According to the RPA on parting layers (on PBE's orbitals, with vdW-DF-cx's spacing and relaxation), Mg(BF4)2 [P-3m1] has an exfoliation energy in the random phase approximation of 13.7 meV/Å².